Task: estimate the r2SCAN meta-GGA result for (Zn, O)-codoped Al0.67Sc0.33N in the layered hexagonal structure (buckling fixed at zero, 2.08% cation and 2.08% anion substitution, respectively) (zero external stress, random alloy modelled by one Al31Sc16ZnN47O SQS) (remark: not checked against measurements).
Answer: a lattice parameter 3.432 Å and c-axis lattice parameter 4.302 Å

Q: What does rev-vdW-DF2 give for atomic H adsorbed on Mo(110) precovered with 1.7 PhMe per nm² (lateral cell area: 1.75 nm²) (remark: the search may have missed a lower arrangement of the layer)?
A: The shortest H–Mo bond length between adsorbate and surface is 1.94 Å.

Q: What does RPBE//rev-vdW-DF2 give for the reaction IrF* → Ir* + F* on Al/Ir-terminated IrAl(110) precovered with 15.6 Al per nm² (lateral cell area: 1.02 nm²) (remark: no saddle, as the path falls straight to the products)?
A: The energy barrier of the proposed pathway from the adsorbed reactant is 0.43 eV.

Q: What does r2SCAN-D4/SMD//B3LYP-D4 give for aqueous-phase rupture of the Ti–N linkage in TiF3-NHTi(OH)3, a molecular model of surface-oxidised titanium nitride, by HF together with H3O⁺ (3 extra explicit H2O, [etchant] = 1 M (pre-associated), not the lowest path found, metal first coordinates the incoming group) (remark: this method missed its lab check; the metal has fewer neighbors than in many solids, so may react far more easily than its film; the metal may hold too few waters; ωB97M-V's barriers on metals are below measured ones; forms with a further bridge, which can be much lower, were left out)?
A: The ΔG‡ at 25 °C (maximum rise in G from the reactants or any prior minimum) is 32.5 kJ mol⁻¹.

Task: estimate the optB86b-vdW result for a bilayer of GaSe-type Ga2SSe (S-Ga-Ga-Se from the bottom) on ZrS2 in AbC AccA stacking (bottom-up stacking notation, uppercase anions, strained into a commensurate 1×1 cell) (remark: not checked against measurements).
Answer: change in electrostatic potential from the bottom vacuum to the top vacuum 289.9 mV, rigid-layer shear mode frequency 17.2 1/cm and rigid-layer compressional mode frequency 34.9 1/cm

Q: What does PBEsol on rescaled r2SCAN geometries give for O trapped at a vacancy of C in NbC (Fm-3m) (O next to 6 Nb, including the vacancy's formation, O taken from O2 gas, removed C referred to the pure element) (remark: not checked against measurements; the defect's cell may have distorted, which slightly raises its energy)?
A: The solution energy E_sol excluding zero-point energy is -2.77 eV and the E_sol incl. r2SCAN ZPE is -2.77 eV.

Task: estimate the RPBE//rev-vdW-DF2 result for SiBr3* → SiBr2* + Br* on the Si-terminated Mo5Si3(110) surface (remark: further bonds break past the saddle).
Answer: activation energy from the adsorbed reactant 0.10 eV

Q: What does HSE06 + one-dimensional multiphonon theory give for Cr_La in A-lanthanum(III) oxide (spin state with total moment 1 μB for defect charge +4 and 0 μB for defect charge +3) (remark: an unsure charge correction; the host also self-traps holes; the repulsion is overstated; such values missed their lab check badly, and real capture can be far faster)?
A: The hole trapping cross-section at room temperature, direct multiphonon mechanism, trap charge +3 before capture is 7.5e-22 cm², the hole trapping cross-section at 150 K, direct multiphonon mechanism, trap charge +3 before capture is 2.5e-24 cm², the hole trapping cross-section at 450 K, direct multiphonon mechanism, trap charge +3 before capture is 9.9e-21 cm², the hole trapping coefficient at room temperature via direct multiphonon emission, trap charge state +3 prior to capture is 5.8e-15 cm³/s and the Ea(σp) near 300 K, q = +3 before capture is 0.18 eV.

Task: estimate the r2SCAN-D4//ωB97X-D3(BJ) result for gaseous NiH2 (remark: a ground state's spin is unsure).
Answer: E(singlet) − E(triplet) -6.2 kJ mol⁻¹

Q: What does RPBE on rescaled rev-vdW-DF2 geometries give for interstitial O in the subsurface of Co/Si-terminated CoSi2(110) (least tightly bound of 8 adsorbed O per cell (9.9 per nm²), incorporated at its most favorable site up to 2.15 Å into the slab, with the others kept on the surface) (remark: the same calculation in rev-vdW-DF2 missed its lab check on pure metals; metastable, as a structure with a displaced host atom lies lower)?
A: The E − E(O on surface) is 1.19 eV.

Q: What does PBE0-D3(BJ)//ωB97X-D3(BJ) give for the gas-phase dissociative electron attachment e⁻ + MnCp(CO)(OH2) → Mn(CO)(OH2) + Cp⁻ (remark: not checked against measurements; a ground state's spin is unsure)?
A: The thermochemical threshold Eth(0 K) is 1.73 eV.

Q: What does rev-vdW-DF2 with spin-orbit coupling give for 6-layer WSe2 with the layer registry AbA/BcB/CaC/BcB/CaC/BcB (stacking sequence read from the bottom up, capital letters denote anions) (remark: not checked against measurements)?
A: The difference in mean electrostatic potential at the atomic sites (layer 2 minus layer 1, counted from the bottom) is -42.5 mV, the difference in mean electrostatic potential at the atomic sites (layer 3 minus layer 2, counted from the bottom) is -50.9 mV, the difference in mean electrostatic potential at the atomic sites (layer 4 minus layer 3, counted from the bottom) is 49.3 mV, the difference in mean electrostatic potential at the atomic sites (layer 5 minus layer 4, counted from the bottom) is -49.5 mV and the difference in mean electrostatic potential at the atomic sites (layer 6 minus layer 5, counted from the bottom) is 40.4 mV.